Computed values

Q: What does rev-vdW-DF2 give for the SiH2CH3–H bond-breaking step SiH3CH3* → SiH2CH3* + H* on Si-terminated NiSi2(111) with 5.2 CH3 nm⁻² preadsorbed (slab cell with a surface area of 1.15 nm²)?
A: The Si-H bond length in the transition state (breaking bond) is 1.78 angstrom, the imaginary frequency of the transition state (magnitude, rigid slab) is 679 cm⁻¹, the transition-state net Bader charge of the adsorbate is -0.22 e and the ZPE difference between transition state and initial state is -0.08 eV.

Q: What does HSE06 on r2SCAN+rVV10 geometries give for HfO2 in the orthorhombic Pbcn structure with 12.5% Ce substitution on the cation sublattice (in-plane cell vectors of the polar phase's (111) plane scaled by +2% biaxial strain, own orientation of lowest energy, one special quasi-random Hf28Ce4O64 cell) (remark: not checked against measurements)?
A: The energy difference from the polar Pca2_1 film, E − E_film(Pca2_1) is 1.9 meV per formula unit.

Task: estimate the r2SCAN-D4/SMD//B3LYP-D4 result for OH⁻-induced cleavage of the Si-C bond of SiF3-CH2Cl in water (cluster model of an as-deposited or plasma-treated low-k film) (associative attack at 1 molar etchant, with 3 more water molecules included explicitly) (remark: this method missed its lab check).
Answer: complexation free energy at 25 °C (reactant complex minus separated reactants) 28.7 kJ mol⁻¹, free-energy difference at 25 °C (first intermediate, an adduct, minus separated reactants) -64.6 kJ mol⁻¹, relative free energy of TS2 at 25 °C (Si-O bond formation, separated reactants taken as zero) -35.3 kJ mol⁻¹, G_rel of intermediate 2 (adduct, 25 °C, reference: reactants at infinite separation) -39.7 kJ mol⁻¹, relative Gibbs free energy G_rel of TS3 versus separated reactants, Si-C bond breaking and H transfer, 25 °C 47.0 kJ mol⁻¹ and ΔGPC relative to isolated reactants (T = 25 °C) -169.6 kJ mol⁻¹

Task: estimate the HSE06 result for scandium substituting for aluminum in rhombohedral AlLaO3 (lowest-energy configuration for each charge state) (remark: rough, as the host's stress is far from linear; the supercell may bias an open shell's anisotropy; not checked against measurements).
Answer: slope of defect formation energy vs. (001) biaxial tensile strain, charge state +1, Fermi level at VBM -312 meV/%, dE_f/dε for uniaxial stress ∥ [100] (ε > 0 in tension, q = +1, EF = E_VBM, min. over orientations) -75 meV/% and upper limit over orientations of the formation energy vs. tensile strain slope, uniaxial stress along [100], charge +1, Fermi energy at the valence band edge -65 meV/%

Q: What does r2SCAN on HSE06 geometries give for C on O's site next to Ta on Hf's site in HfZrO4 (space group Pc) (polar orthorhombic phase, Hf and Zr in alternate (001) planes, charge 0, spin 1/2, on the O site with 2 Hf and 1 Zr at a mean 2.11 Å, about C1 symmetry, nucleus: Zr with 6 O at 2.04 to 2.30 Å and 1 C at 2.26 Å, 2.26 Å from the atom with the most spin) (remark: hardly checked against measurements for such a metal; this charge is never the stable one; the isotropic part lacks core polarization; in a test radical the isotropic part was over 25% off the all-electron value)?
A: The ⁹¹Zr dipolar hyperfine term T (A∥ = a_iso + 2T) is -1.40 MHz.

Q: What does r2SCAN give for W migration by the vacancy mechanism in Ni3Si (space group Pm-3m) (on Ni's site, paired with a vacancy of Ni)?
A: The QB(W, TS) from Bader charge analysis is 0.72 e, the transition-state tungsten magnetic moment is 0 μ_B, the relaxation volume at the saddle point is 6.2 Å3, the shortest W-Ni interatomic distance at the saddle point is 2.42 angstrom and the shortest W-Si interatomic distance at the saddle point is 2.62 angstrom.

Q: What does r2SCAN on r2SCAN+rVV10 geometries give for intact adsorbed XeF2 on amorphous HfO2 with a surface fluorine density of 6.7 nm⁻² (adsorbate coverage of 0.84 per nm²) (remark: one small patch, and a learned potential made the glass; the surface is metastable, as it has a lower form; at best metastable, as a reacted form is lower)?
A: The ΔE_vac (adsorbate-covered minus adsorbate-free surface) is -0.62 eV.

Task: estimate the r2SCAN+rVV10 result for the band of the O-H stretch of OH bonded to Si (the higher in wavenumber of 2 such; one mode per cell) at the reacting site after the step Y-O-H* + HfCl4 → Y-O-HfCl3* + HCl (earlier: YCp3 binds at O-H and loses Cp as CpH, then H2O replaces the grafted group's Cp with OH, releasing CpH (twice)) on α-cristobalite SiO2(101) with 4.9 single silanols per nm² (1.6 nm² cell) (remark: such values missed their lab check in r2SCAN+rVV10; one OH had gained or lost an atom beforehand, which the equation doesn't show; the product may have lower forms).
Answer: harmonic wavenumber 3849 cm⁻¹, ν_anh (Morse estimate) 3665 cm⁻¹ and harmonic wavenumber ν̃ of the deuterated analogue (D instead of H) 2803 cm⁻¹

Task: estimate the r2SCAN result for phosphorus substituting for silicon paired with boron substituting for silicon in 3C-SiC (space group F-43m) (3C polytype, charge 0, Cs symmetry, local vibrational mode: the 2nd highest of 4, mostly of atoms other than the defect's P and B, in a phonon gap) (remark: its lab check passed, but had no case like this).
Answer: harmonic wavenumber 713 cm⁻¹

Task: estimate the r2SCAN result for a Ga atom (neighbours O at 1.86, 1.86, 1.86 and 1.97 Å; nearest metal Ga at 2.83 Å; 3.33 Å from the defect) at an O vacancy (charge +2; the missing O was bonded to 1 Ga and 3 Zn; nearest metals Zn at 1.7 Å, Zn at 2.4 Å, Ga at 2.4 Å, Zn at 3.0 Å and Ga at 3.3 Å) in amorphous In-Ga-Zn oxide (In:Ga:Zn = 1:1:2) (remark: not checked against measurements; a learned potential made the glass; includes a lasting rearrangement of the glass; without the cell's charged background, about 0.2 eV higher per unit of positive charge; with the core hole its sign may differ).
Answer: initial-state chemical shift of the Ga 1s binding energy from its mean in the defect-free film 0.54 eV and initial-state ΔBE(Ga 1s) vs. the same atom without the defect 0.59 eV

Q: What does rev-vdW-DF2//r2SCAN+rVV10 give for the reaction (O)2InMe* + H2O → (O)2In(OH)* + CH4 (co-reactant's ligand exchange; following O-H* + InMe3 → O-InMe2* + CH4 and then O-H* + O-InMe2* → (O)2InMe* + CH4; the grafted In is bonded to three O of the surface) on hydroxylated bixbyite In2O3(111), with 3.4 bridging OH per nm² (1.78 nm² cell) (remark: not checked against measurements)?
A: The E_ads before reaction (negative = bound) is -0.76 eV, the E_rxn (separated products vs. separated reactants) is -0.20 eV, the ΔE_rxn from the separated reactants to the adsorbed products, prior to desorption is -0.33 eV and the ΔE_des of the gaseous product is 0.13 eV.

Q: What does rev-vdW-DF2 give for CH3CH2OH adsorbed on Ir(111) precovered with 1.9 (MeCp) per nm² (1.61 nm² cell) (remark: this method missed its lab check on clean surfaces)?
A: The energy of adsorption (negative = exothermic) is -0.62 eV.

Task: estimate the rev-vdW-DF2 result for the band of the wag of NH2 bonded to Hf and Si (mixed with the twist of NH2 bonded to Hf and Si; the 2nd highest in wavenumber of 4 such; one mode per cell) at the reacting site after the step N-H* + HfBr4 → N-HfBr3* + HBr on β-Si3N4(0001) with surface densities of 6.0 nm⁻² for NH2 and 6.0 nm⁻² for NH (1.5 nm² per periodic cell) (remark: not checked against measurements; the product may have lower forms).
Answer: infrared band strength per cell for out-of-plane polarisation 1.1 km/mol

Task: estimate the rev-vdW-DF2 result for a 3-atom Fe cluster on Si(100)-(2×1), with one H on each dimer atom (lowest form found, including any reaction with the surface) (remark: the same calculation in r2SCAN+rVV10 missed its lab check; an atom lies within the surface; it reacts with the surface, and a lower structure may well be missing).
Answer: island binding energy per atom with respect to well-separated adatoms (> 0 if bound) 0.24 eV, ΔE per atom relative to bulk metal 1.44 eV and per-atom atomization energy of the supported cluster, to free atoms and the bare surface 3.60 eV

Task: estimate the r2SCAN result for palladium diffusing by the vacancy mechanism in iridium silicide (IrSi) (space group Pnma) (Ir-site species + V_Ir pair, cell setting with b < a < c) (remark: not checked against measurements).
Answer: solute–vacancy binding enthalpy at 0 K (positive when the pair is bound) 0.03 eV

Task: estimate the harmonic transition-state theory on optB88-vdW//rev-vdW-DF2 result for N2* dissociation into 2 N* on the Si/Ti-terminated Ti5Si3(0001) surface (remark: the same calculation in rev-vdW-DF2 missed its lab check on barriers; the program warned about an electronic state).
Answer: log10 of the rate constant of the forward reaction in s⁻¹ at 200 °C 6.5, log10 of the rate constant of the forward reaction in s⁻¹ at 300 °C 7.7, log10 of the rate constant of the forward reaction in s⁻¹ at 400 °C 8.5 and base-10 logarithm of the reactive sticking coefficient at 300 °C 0.0